Within r²SCAN+SOC, neutral V_Cu in Al2CuPt3 [No. 123] (supercell of 24 atoms) is found to have a DOS near EF (about ±0.4 eV) of 0.295 states/eV per atom.
Within HSE06, a neutral S vacancy (4-fold site) in CsPS3 [Immm] (40-atom cell) is found to have a calculated largest energy gap near the Fermi level of 3.075 eV and a calculated energy of the lowest unoccupied state relative to the highest occupied state of 3.075 eV.
Within PBEsol, Ta_Zr in ZrMgF6 [No. 225] (1 of 4 replaced) is found to have a calculated largest energy gap near the Fermi level of 6.414 eV and a calculated energy of the lowest unoccupied state relative to the highest occupied state of 0.000 eV.
A (10-10) slab of In2Pd4Ti3 [No. 164] (3.8 Å thin film) was studied in PBEsol, where its surface energy σ equals 1.68 J/m2.
Y2ZrCo2 [Immm] was studied in PBEsol, where its DOS near EF (about ±0.2 eV) equals 0.877 states/eV per atom, its isotropic shear modulus μ (Hill approximation) equals 35.72 GPa, its aggregate Young's modulus Y (VRH) equals 95.28 GPa, its Voigt-Reuss-Hill Poisson ratio ν_VRH equals 0.334, its polycrystalline longitudinal sound velocity equals 4.678 km/s and its isotropic aggregate VS equals 2.337 km/s.
As_Se (site 2 of 2) in MgCa2Se3 [No. 71] (1 of 15 replaced) was studied in TASK, where its net spin magnetization integrated over the cell equals 1 Bohr magnetons and its highest spin magnetic moment among all atomic sites equals 0.340 Bohr magnetons.
Within LDA, Sc_Hf in Co4VHf [No. 216] (1 of 4 replaced) (remark: doubtful) is found to have a net spin magnetization integrated over the cell of 0.020 Bohr magnetons.
Within r2SCAN, a neutral O interstitial in Cs2ZrO3 [Cmcm] (36-atom cell, from the pure elements) is found to have a defect formation energy of -0.08 eV.
Within PBEsol, a (101) slab of Cu2Pt3Mo [No. 123] (10.7 Å thin film) is found to have a DOS near EF (about ±0.2 eV) of 0.727 states/eV per atom.
Within r²SCAN+rVV10, a (100) slab of CuNi2Ti [No. 59] (4.2 Å thin film) is found to have a workfunction of 4.62 eV.
Within PBEsol, neutral Ni_Co (next to 10 Co and 2 Ni) in NiCo8 [No. 139] (27-atom host supercell, Co-rich regime) is found to have a defect formation energy of -0.23 eV.
Within mBEEF, NbSi3C4 [No. 6] is found to have a DOS near EF (about ±0.4 eV) of 0.178 states/eV per atom.
A neutral Te interstitial in Mo3ReS6Te2 [Pmm2] (24-atom cell) was studied in r²SCAN+D3(BJ), where its DOS near EF (about ±0.4 eV) equals 0.191 states/eV per atom.
The (110) surface of W2Mo3 [I4/mmm] (6.7 Å film) was studied in PBEsol, where its workfunction equals 4.84 eV.
A (110) slab of InTa3 [No. 123] (7.2 Å thin film) was studied in SG4, where its surface energy σ equals 2.24 J/m2.
Neutral V_Ge (3-fold site) in a sheet of Ge2O3 (supercell of 30 atoms) was studied in HSEsol, where its ionization potential equals 6.94 eV.
A slab model of the (100) surface of SnAs (thickness: approx. 8 Å) was studied in LDA, where its workfunction equals 4.74 eV.
Zn3Au2Y3 [No. 63] was studied in HSE06, where its DOS near EF (about ±0.4 eV) equals 0.607 states/eV per atom.
Ir_Pt in Al3PtY4 [No. 25] (1 of 4 replaced) was studied in HSE06, where its substitution energy equals 0.84 eV.
Neutral V_As (site 2 of 4) in AlGa2As2Sb [No. 6] (relative to the pure elements, supercell of 24 atoms) was studied in SCAN (remark: doubtful: it includes the strain energy of another functional's geometry), where its defect formation energy equals 3.81 eV.
Within PBEsol, W_Mo in AlMoV2 [No. 131] (25% W doping) is found to have a DOS near EF (about ±0.4 eV) of 1.159 states/eV per atom.
Within optB88-vdW, a (11-20) slab of Ga2Au2ScY [No. 164] (4.4 Å thin film) (remark: doubtful: it includes the strain energy of another functional's geometry) is found to have a surface energy σ of 1.38 J/m2.
Bi_Sn (site 2 of 3) in Sn3Ge4Se2Te5 [No. 8] (1 of 9 replaced) was studied in LDA (remark: doubtful: it includes the strain energy of another functional's geometry), where its substitution energy equals 0.64 eV.
Within r²SCAN+SOC, a (001) slab of CuMo5Nb6 [No. 71] (13.5 Å thin film) is found to have a DOS near EF (about ±0.2 eV) of 0.831 states/eV per atom.